Simulation summary

We ran HSE06 on MgLi2SiTe4 (I-42m) (remark: doubtful: it includes the strain energy of another functional's geometry) and found that its formation enthalpy is -0.7 eV/atom. We ran r2SCAN on RePbF6 (R-3m) and found that its formation enthalpy is -2.4 eV/atom. We ran PET-OMat-S (machine-learned potential) on MoZrN2 (P-6) and found that its formation enthalpy is -1.0 eV/atom. We ran LDA on Zn3PbTe4 (R3m) (remark: doubtful: it includes the strain energy of another functional's geometry) and found that its formation enthalpy is -0.1 eV/atom. When CsNa2TaSe3O (Cm) is calculated with LAK (remark: doubtful: it includes the strain energy of another functional's geometry), the formation enthalpy is -1.6 eV/atom. We ran LDA on Pd3Ti3Si2Ge (P-6) and found that its formation enthalpy is -0.9 eV/atom. When NiMgC2O6 (R-3) is calculated with LAK (remark: doubtful: it includes the strain energy of another functional's geometry), the formation enthalpy is -1.9 eV/atom. When Cs2NbVS4 (P-6m2) is calculated with PBEsol, the formation enthalpy is -1.1 eV/atom. We ran MACE-MPA-0 (machine-learned potential) on SnZnMg2Se4 (Pmm2) and found that its formation enthalpy is -0.8 eV/atom. When TiMnLaSi2 (I-4m2) is calculated with r2SCAN (remark: doubtful), the formation enthalpy is -0.7 eV/atom. When In3SbAs2 (Imm2) is calculated with SevenNet-l3i5 (machine-learned potential), the formation enthalpy is -0.2 eV/atom. When Sn2H2Cl4 (P21/c) is calculated with r2SCAN (remark: doubtful: it includes the strain energy of another functional's geometry), the formation enthalpy is -0.6 eV/atom. When Bi2ScSe4 (R-3m) is calculated with LDA (remark: doubtful: it includes the strain energy of another functional's geometry), the formation enthalpy is -0.8 eV/atom. When Ga2Ir2Fe2TaZr (P-4m2) is calculated with r2SCAN, the formation enthalpy is -0.5 eV/atom. When In3NP2 (P3m1) is calculated with SevenNet-l3i5 (machine-learned potential), the formation enthalpy is 0.0 eV/atom. We ran mBEEF on ordered CBr0.5I0.5 (C2/c) (remark: doubtful: it includes the strain energy of another functional's geometry) and found that its formation enthalpy is 0.2 eV/atom. When ZnPd2Ag (Fm-3m) is calculated with r2SCAN, the formation enthalpy is -0.3 eV/atom. We ran PET-OMAD-S (machine-learned potential) on ZnCd2MgTe4 (Pmm2) and found that its formation enthalpy is -0.5 eV/atom. When Al5PAs4 (R-3m) is calculated with WC (remark: doubtful: it includes the strain energy of another functional's geometry), the formation enthalpy is -0.3 eV/atom. We ran optPBE-vdW on Ga2Pt4HfMg (Amm2) (remark: doubtful: it includes the strain energy of another functional's geometry) and found that its formation enthalpy is -0.8 eV/atom. When Co6TaTi5 (Cmmm) is calculated with PET-OMat-S (machine-learned potential), the formation enthalpy is -0.3 eV/atom. We ran WC on Zn4Te2SSe (Cm) (remark: doubtful: it includes the strain energy of another functional's geometry) and found that its formation enthalpy is -0.5 eV/atom. When SnS (tin(II) sulfide) (Pmn21) is calculated with r²SCAN+rVV10 (remark: doubtful: it relaxed to a cell whose proportions differ from the given one's by over 8%), the formation enthalpy is -0.5 eV/atom. Experimentally, SnS (Pnma) has a formation enthalpy of -100 kJ/mol (298 K). We ran r2SCAN on Lu3CuO6 (P-1) and found that its formation enthalpy is -3.1 eV/atom. When HgCuAgGeSe4 (Aem2) is calculated with PBEsol, the formation enthalpy is -0.2 eV/atom. When In3Ag7 (C2/m) is calculated with r2SCAN, the formation enthalpy is 0.0 eV/atom. We ran MS2 on Al2AgCuTe4 (Ama2) (remark: doubtful: it includes the strain energy of another functional's geometry) and found that its formation enthalpy is -0.3 eV/atom. We ran HSE06 on Cu2Na4I5Cl (C2/m) and found that its formation enthalpy is -1.1 eV/atom. When infinite-layer CuSrO2 (P4/mmm) is calculated with r2SCAN, the formation enthalpy is -2.0 eV/atom. When ZnCd3S2Te2 (Pmm2) is calculated with r2SCAN, the formation enthalpy is -0.7 eV/atom. When Ru2BaSiP (I4mm) is calculated with LDA, the formation enthalpy is -0.8 eV/atom. We ran r²SCAN+SOC on MgCdSSe (R3m) and found that its formation enthalpy is -1.2 eV/atom.